crystal, space group, system, theory, remark, result
Sc₄LiMg, "P1̄, triclinic", -, HSE06 hybrid DFT, "doubtful: the cells may differ in a second way, such as a distortion that only some of them made, so their differences needn't come from the stated change", DOS within ~0.4 eV of EF 0.852 states/eV per atom; maximum zone-centre phonon frequency ω_max of the modelled cell 357.6 cm-1
La3Bi6Sb2As, C2/m, -, HISS, -, DOS within ~0.4 eV of EF 0.442 states/eV per atom; ΔE_mix vs. P4/mmm LaBi₂Sb and P4/mmm LaBi₂As -3.558 meV per atom
Ir₆Zn₃AlGa₂, "Immm, orthorhombic", -, HSE06 hybrid DFT, -, DOS within ~0.4 eV of EF 0.193 states/eV per atom; ΔE_mix vs. Fm3̄m Ir₂ZnGa and Fm3̄m Ir₂ZnAl -1.293 meV per atom
Sc₃Zr₂TiCo₆, "Cmmm, orthorhombic", -1.2% (001) biaxial strain, DFT (PBEsol), -, DOS within ~0.4 eV of EF 0.775 states/eV per atom; spin polarization near EF 6.85 %; maximum atom-resolved spin moment 0.620 μ_B; energy relative to the unstrained structure 2.976 meV per atom; mean in-plane stress σ∥ (positive = tensile) -2.543 GPa
HfAl₂, "P6/mmm, hexagonal", -, OFR2, -, DOS within ~0.4 eV of EF 0.507 states/eV per atom
TiGe, "P2₁/m, monoclinic", -, r2SCAN+SOC, -, DOS within ~0.4 eV of EF 0.518 states/eV per atom
TaNbN2, P-6, -, DFT-LDA, -, DOS within ~0.4 eV of EF 0.167 states/eV per atom
Pd₂CuAgSn₈, "I4/mmm, tetragonal", -, r2SCAN meta-GGA, -, DOS within ~0.4 eV of EF 0.389 states/eV per atom; maximum zone-centre phonon frequency ω_max of the modelled cell 153.3 cm-1; ΔE_mix vs. P4/mmm PdAgSn₄ and P4/mmm PdCuSn₄ 0.350 meV per atom